Calculated properties

Compound; Functional; Result
Sb-on-Si defect in atomic layer 4 (site 2, next to 4 Si atoms) of the Si/amorphous Pt0.50Si0.50 junction, sample 1; HSE06 + SOC; "segregation energy relative to the bulk -0.739 eV; ΔΦ_Bn -1.21 eV"
substitutional S on Si site 2 (2 Ti, 3 Ge and 2 Si neighbors) in the amorphous Ti0.50(Si,Ge)0.50 contact layer on Si0.5Ge0.5 (sample 1); r2SCAN (VASP, relaxed); "segregation energy relative to the bulk -2.28 eV; ΔΦ_Bn -0.0184 eV; excess volume introduced by the dopant 8.05 Å3"
substitutional B on Si site 4 (3 Ti, 2 Ge and 2 Si neighbors) in the amorphous Ti0.50(Si,Ge)0.50 contact layer on Si0.5Ge0.5 (sample 4); HSE06 + SOC; "segregation energy relative to the bulk -0.657 eV; ΔΦ_Bn -0.081 eV"
P in a void of the film (site 1, with 3 Ti and 3 Si as neighbours) at a contact of amorphous Ti0.50Si0.50 on Si, sample 23; r2SCAN (VASP, relaxed); "segregation energy relative to the bulk -1.23 eV; ΔΦ_Bn -0.014 eV; excess volume introduced by the dopant 4.78 Å3"
sample 15 of the Ga-doped a-Ti0.50Si0.50/Si contact (dopant on Si site 6 of the film, coordination shell of 7 Ti); PET-MAD (a learned potential, unrelaxed); segregation energy relative to the bulk 0.44 eV
B for Si in plane 2 (site 4, with 1 Ti and 4 Si as neighbours) at a contact of amorphous Ti0.50Si0.50 on Si, sample 15; r2SCAN (our DFT code, on VASP's structure); "segregation energy relative to the bulk -0.261 eV; ΔΦ_Bn 0.212 eV"
Se-doped a-Ti0.50Si0.50/Si contact (wide sample 4, dopant on Si site 4 in the film, next to 7 Ti + 1 Si); PET-MAD (a learned potential, unrelaxed); segregation energy relative to the bulk -1.74 eV
substitutional Sb on Si site 2 (3 Ti and 2 Si neighbors) in the film of the amorphous Ti0.33Si0.67/Si contact (sample 3); r2SCAN (VASP, relaxed, spin orbit: False); "segregation energy relative to the bulk -1.40 eV; ΔΦ_Bn -0.123 eV; excess volume introduced by the dopant 5.36 Å3"
Sb-for-Ge substitution in the amorphous layer of the Ti0.50(Si,Ge)0.50/Si0.5Ge0.5 junction (wide sample 8, site 4, local environment: 1 Ti, 3 Ge, 1 Si); r2SCAN (VASP, relaxed, force limit: 0.01, spin orbit: False); "segregation energy relative to the bulk -1.43 eV; ΔΦ_Bn -0.0443 eV; excess volume introduced by the dopant 8.75 Å3"
As for Si in plane 2 (site 1, with 1 Ti and 4 Si as neighbours) at a contact of amorphous Ti0.50Si0.50 on Si, sample 11; HSE06 + SOC; "segregation energy relative to the bulk -0.553 eV; ΔΦ_Bn -0.147 eV"
Sn-doped a-Ti0.50Si0.50/Si contact sample 9 (dopant on Si site 4, layer 2, coordination: 2 Ti + 4 Si); r2SCAN (VASP, relaxed, force limit: 0.01, spin orbit: False); "segregation energy relative to the bulk -0.595 eV; ΔΦ_Bn 0.131 eV; excess volume introduced by the dopant 7.21 Å3"
In_i in the a-Ti0.50Si0.50 layer of a contact to Si (site 2, coordination 2 Ti + 6 Si, sample 21); r2SCAN (VASP, relaxed, spin orbit: False); "segregation energy relative to the bulk -0.748 eV; ΔΦ_Bn -0.0386 eV; excess volume introduced by the dopant 16.0 Å3"